According to PBE0-D3(BJ) on r²SCAN+rVV10 geometries, the reaction P=O + HCl → P(Cl)-OH of one molecule with one P=O bond in B/P co-doped amorphous silica (3 B and 2 P per 14 Si, Si₂₈B₆P₄O₇₅ supercell) (on average for 2 bonds taken as representative) (remark: barely checked against measurements; the glass is a bond-switching model; probably about 0.2 eV too low, to judge by coupled cluster on molecules; many such bonds gave no path; the molecule may have easier ways to react; at some sites it includes a lasting rearrangement of the glass) has a transition-state energy (relative to the free gas and the empty glass) of 0.87 eV.
According to rev-vdW-DF2 on r²SCAN+rVV10 geometries, the reaction Si-O + NH3 → Si-NH2 + H-O of one molecule with one Si-O bond in ZrSiO₄ with an amorphous structure (one representative site, d(Si–O) = 1.64 Å, ∠Si–O–Si = 120°, attacked Si bound to 4 O, leaving O to 2 Si) (remark: barely checked against measurements; a learned potential made the glass; other bonds change too; probably about 0.2 eV too low, to judge by coupled cluster on molecules; the search is unsure in glasses with a metal; the highest of 2 saddles) has a transition-state energy (relative to the free gas and the empty glass) of 1.93 eV.
According to r²SCAN+rVV10, the etch step (*Si)2(*SiH)Si(NH2) + HCl(g) → (*Si)2SiCl(NH2) + *SiH2 (HCl breaking the Si-Si dimer bond) on slab of Si(100)-(2×1) with one NH₂ and one H bonded to every dimer, NH₂ lining one side of the row and H the other (cell area 1.18 nm²) (remark: this method missed its lab check on barriers; a higher saddle may lie on the way) has a transition-state energy (relative to the separated reactants) of 0.54 eV and a reverse barrier of 1.64 eV.
According to r²SCAN on r²SCAN+rVV10 geometries, the reaction Si-H + H2S → Si-SH + H2 of one molecule with one Si-H bond in amorphous hydrogenated silicon carbide (a-SiC:H) containing 42 at.% hydrogen (Si₄₀C₄₄H₆₀ model) (one typical site, r(Si–H) = 1.51 Å, CN of attacked Si = 1 H + 3 C, CN of leaving H = 1 Si) (remark: barely checked against measurements; the glass is a bond-switching model; probably about 0.2 eV too low, to judge by coupled cluster on molecules) has a transition-state energy (relative to the free gas and the empty glass) of 2.99 eV and an activation barrier (from the molecule's lowest state beside the bond) of 2.52 eV.
At the r²SCAN+rVV10 level, the reaction Si-O + H2 → Si-H + H-O of one molecule with one Si-O bond in non-crystalline SiOₓ of composition x = 1.5 (Si₄₄O₆₆ cell) (lowest value found among bonds of this type) (remark: barely checked against measurements; the glass is a bond-switching model; probably about 0.2 eV too low, to judge by coupled cluster on molecules) shows a transition-state energy (relative to the free gas and the empty glass) of 1.81 eV.
At the RPBE//r²SCAN+rVV10 level, the etch step (*O)3Hf(OH) + HF(g) + H2O(g) → (*O)3HfF + H2O(g) + H2O(g) (HF replacing OH, with H2O as the proton's relay; Hf in place of the reacting Si atom) on low-cristobalite SiO₂(101) carrying 4.9 single silanol (≡Si–OH) sites per nm² (cell area 1.63 nm²) (remark: r2SCAN+rVV10 missed its lab check on barriers; a barrierless path may exist; the saddle may be that of another motion) shows a transition-state energy (relative to the separated reactants) of -0.68 eV.
According to r²SCAN on r²SCAN+rVV10 geometries, the reaction Si-CH3 + H2S → Si-SH + CH4 of one molecule with one Si-CH3 bond in OSG (SiCOH) with one methyl group per Si atom (modeled as Si₂₂C₂₂O₃₃H₆₆) (at one 1.85 Å Si–C linkage selected for a low-energy final state, target Si bonded to 2 O and 2 C, leaving C to 3 H and 1 Si, with Si–C–X angles of 111°, 111° and 112°) (remark: barely checked against measurements; the glass is a bond-switching model; probably about 0.2 eV too low, to judge by coupled cluster on molecules) has a transition-state energy (relative to the free gas and the empty glass) of 2.29 eV and an activation barrier (from the molecule's lowest state beside the bond) of 2.24 eV.
At the r²SCAN+rVV10 level, the reaction Cr(CO)6 → Cr(CO)5* + CO (neutral ligand's displacement) on hydroxylated monoclinic HfO2(-111), with 2.3 terminal OH and 2.3 bridging OH per nm² (1.31 nm² cell) (remark: not checked against measurements; the barrier may be largely the molecule's release from another site) shows a transition-state energy (relative to the separated reactants) of 0.67 eV and a reverse barrier (from the adsorbed products) of 1.19 eV.
According to PBE0-D3(BJ) on r²SCAN+rVV10 geometries, the reaction Si-O + HBr → Si-Br + H-O of one molecule with one Si-O bond in amorphous HfSiO4 (at one 1.61 Å bond picked for a low transition state, with the attacked Si bonded to 4 O, and the leaving O to 1 Si and 1 Hf at an angle of 109° to the bond) (remark: barely checked against measurements; a learned potential made the glass; other bonds change too; probably about 0.2 eV too low, to judge by coupled cluster on molecules; the search is unsure in glasses with a metal; the attacked bond doesn't fully break; a higher saddle may lie on the way) has a transition-state energy (relative to the free gas and the empty glass) of 0.26 eV.
According to r²SCAN on r²SCAN+rVV10 geometries, the reaction Si-O + CH3OH → Si-OCH3 + H-O of one molecule with one Si-O bond in a-SiOC (9 at.% C, H-free, Si₄₂C₁₀O₆₄ supercell) (one site chosen for a low-lying TS, d(Si–O) = 1.67 Å, ∠Si–O–Si = 158°, 4 O on the attacked Si, 2 Si on the leaving O) (remark: barely checked against measurements; the glass is a bond-switching model; probably about 0.2 eV too low, to judge by coupled cluster on molecules) has a transition-state energy (relative to the free gas and the empty glass) of -0.19 eV.
According to rev-vdW-DF2 on r²SCAN+rVV10 geometries, the reaction Ge-S + HBr → Ge-Br + H-S of one molecule with one Ge-S bond in GeS₂ with an amorphous structure (on average for 3 bonds taken as representative) (remark: barely checked against measurements; a learned potential made the glass; probably about 0.2 eV too low, to judge by coupled cluster on molecules) has a transition-state energy (relative to the free gas and the empty glass) of 0.69 eV and an activation barrier (from the molecule's lowest state beside the bond) of 0.80 eV.
According to RPBE//r²SCAN+rVV10, the etch step (*Ge)2(*GeH)Ge(OH) + HBr(g) → (*Ge)2GeBr(OH) + *GeH2 (HBr breaking the Ge-Ge dimer bond) on Ge(100)-(2×1), with one OH and one H on each dimer, and every OH on the same side of the row (at the Ge that starts bonded to O at 1.80, Ge at 2.44, Ge at 2.45 and Ge at 2.51 Å, whose 2.51 Å bond breaks, 1.28 nm² cell) (remark: r2SCAN+rVV10 missed its lab check on barriers; a higher saddle may lie on the way) has a transition-state energy (relative to the separated reactants) of 1.17 eV and a reverse barrier of 1.35 eV.
At the rev-vdW-DF2 on r²SCAN+rVV10 geometries level, the reaction Ge-Se + HF → Ge-F + H-Se of one molecule with one Ge-Se bond in GeSe with an amorphous structure (on average for 3 bonds taken as representative) (remark: barely checked against measurements; a learned potential made the glass; probably about 0.2 eV too low, to judge by coupled cluster on molecules; many such bonds gave no path; at some sites the attacked bond doesn't fully break) shows a transition-state energy (relative to the free gas and the empty glass) of 1.04 eV and an activation barrier (from the molecule's lowest state beside the bond) of 1.06 eV.
According to r²SCAN+rVV10, the reaction N-Ta(NMe2)4* + N → N-Ta(NMe2)3(NMeCH2)* + NH (hydrogen abstraction by a radical; following N-H* + Ta(NMe2)5 → N-Ta(NMe2)4* + HNMe2; the grafted Ta is bonded to one N of the surface) on θ-TaN(0001), with a full layer of NH in the places of the next N (0.89 nm² cell) (remark: not checked against measurements; its electronic state is in doubt) has a transition-state energy (relative to the separated reactants) of 0.33 eV and an overall barrier (largest rise from any state to a later one, desorption included) of 0.86 eV.
At the r²SCAN on r²SCAN+rVV10 geometries level, the reaction Ta-N + NH3 → Ta-NH2 + H-N of one molecule with one Ta-N bond in Ta₃N₅ with an amorphous structure (for one 1.97 Å Ta–N bond chosen for its low-energy transition state, attacked Ta coordinated by 5 N, leaving N by 3 Ta, Ta–N–Ta angles 100° and 135° to that bond) (remark: barely checked against measurements; a learned potential made the glass; other bonds change too; probably about 0.2 eV too low, to judge by coupled cluster on molecules; the search is unsure in glasses with a metal; the attacked bond doesn't fully break) shows a transition-state energy (relative to the free gas and the empty glass) of 0.73 eV.
At the r²SCAN on r²SCAN+rVV10 geometries level, the reaction Sn-O + NH3 → Sn-NH2 + H-O of one molecule with one Sn-O bond in ZnSnO₃ with an amorphous structure (one typical reaction site, bond length 2.03 Å, first shell of the attacked Sn: 6 O, of the leaving O: 1 Zn and 2 Sn at 106° and 128° to the bond) (remark: barely checked against measurements; a learned potential made the glass; other bonds change too; probably about 0.2 eV too low, to judge by coupled cluster on molecules; the search is unsure in glasses with a metal; the energy may include a settling of the glass; a higher saddle may lie on the way) shows a transition-state energy (relative to the free gas and the empty glass) of 2.91 eV.
According to r²SCAN on r²SCAN+rVV10 geometries, the reaction As-Se + HCl → As-Cl + H-Se of one molecule with one As-Se bond in amorphous As2Se3 (at one 2.41 Å bond picked as typical, with the attacked As bonded to 3 Se, and the leaving Se to 2 As at an angle of 93° to the bond) (remark: barely checked against measurements; a learned potential made the glass; probably about 0.2 eV too low, to judge by coupled cluster on molecules; the highest of 2 saddles) has a transition-state energy (relative to the free gas and the empty glass) of 1.27 eV.
At the PBE0-D3(BJ) on r²SCAN+rVV10 geometries level, the reaction Si-O + NH3 → Si-NH2 + H-O of one molecule with one Si-O bond in Zn₂SiO₄ with an amorphous structure (scission of one typical 1.64 Å bond, first shell of attacked Si: 4 O, of departing O: 1 Si + 2 Zn, O-centered angles involving this bond 121° and 125°) (remark: barely checked against measurements; a learned potential made the glass; other bonds change too; probably about 0.2 eV too low, to judge by coupled cluster on molecules; the search is unsure in glasses with a metal; the highest of 2 saddles; a higher saddle may lie on the way) shows a transition-state energy (relative to the free gas and the empty glass) of 2.13 eV.
At the r²SCAN+rVV10 level, the reaction Al-O + NH3 → Al-NH2 + H-O of one molecule with one Al-O bond in Al₃O₃N with an amorphous structure (at one 1.78 Å bond picked for a low transition state and for a low product, with the attacked Al bonded to 4 O and 1 N, and the leaving O to 3 Al at angles of 131° and 134° to the bond) (remark: barely checked against measurements; a learned potential made the glass; other bonds change too; probably about 0.2 eV too low, to judge by coupled cluster on molecules; the search is unsure in glasses with a metal; the attacked bond doesn't fully break) shows a transition-state energy (relative to the free gas and the empty glass) of 1.12 eV.
According to r²SCAN on r²SCAN+rVV10 geometries, the reaction Si-O + H2 → Si-H + H-O of one molecule with one Si-O bond in Hf₂Si₂O₅N₂ with an amorphous structure (at a typical Si–O–Si linkage of 132°, breaking bond 1.63 Å, target Si bonded to 1 O and 3 N, leaving O to 2 Si) (remark: barely checked against measurements; a learned potential made the glass; probably about 0.2 eV too low, to judge by coupled cluster on molecules; the search is unsure in glasses with a metal; the highest of 2 saddles; the attacked bond doesn't fully break; a higher saddle may lie on the way; the search may have missed a lower form) has a transition-state energy (relative to the free gas and the empty glass) of 2.45 eV and an activation barrier (from the molecule's lowest state beside the bond) of 2.55 eV.
At the rev-vdW-DF2//r²SCAN+rVV10 level, the reaction N2H4(g) → N2H3* + H* (dissociative adsorption; N2H3 goes to the In rest atom and H to the In adatom) at an adatom and the nearest rest atom (bare In and bare In) on clean InN(0001)-(2×2) with In adatoms (1.30 nm² supercell) (remark: r2SCAN+rVV10 missed its lab check on barriers; its electronic state is in doubt) shows a transition-state energy (relative to the separated reactants) of -0.16 eV and a reverse barrier of 0.78 eV.
At the PBE0-D3(BJ) on r²SCAN+rVV10 geometries level, the reaction Si-N + CH3OH → Si-OCH3 + H-N of one molecule with one Si-N bond in non-crystalline SiBCN with 8 atom % H (represented by Si₂₈B₂₄N₅₄C₈H₁₀) (attack on the Si of one SiN4 unit, at a 1.84 Å bond selected for a low-lying TS and product, leaving N shared by 3 Si at 108° and 129° to that bond) (remark: barely checked against measurements; the glass is a bond-switching model; this glass's gap and easiest reactions may be those of defects; probably about 0.2 eV too low, to judge by coupled cluster on molecules) shows a transition-state energy (relative to the free gas and the empty glass) of -0.62 eV and an activation barrier (from the molecule's lowest state beside the bond) of 0.43 eV.
At the rev-vdW-DF2 on r²SCAN+rVV10 geometries level, the reaction Nb-O + H2S → Nb-SH + H-O of one molecule with one Nb-O bond in Nb₂O₅ with an amorphous structure (one representative site, d(Nb–O) = 2.01 Å, ∠Nb–O–Nb = 141°, attacked Nb bound to 5 O, leaving O to 2 Nb) (remark: barely checked against measurements; a learned potential made the glass; probably about 0.2 eV too low, to judge by coupled cluster on molecules; the search is unsure in glasses with a metal; the attacked bond doesn't fully break) shows a transition-state energy (relative to the free gas and the empty glass) of 1.06 eV.
At the r²SCAN on r²SCAN+rVV10 geometries level, the reaction Se-Se + CH3OH → Se-OCH3 + H-Se of one molecule with one Se-Se bond in GeSe₂ with an amorphous structure (representative 2.34 Å Se–Se bond, attacked Se with 1 Se + 1 Ge neighbours, leaving Se with 1 Se + 1 Ge at 98° to the bond) (remark: barely checked against measurements; a learned potential made the glass; other bonds change too; probably about 0.2 eV too low, to judge by coupled cluster on molecules; counted from a lower form of the glass) shows a transition-state energy (relative to the free gas and the empty glass) of 2.14 eV.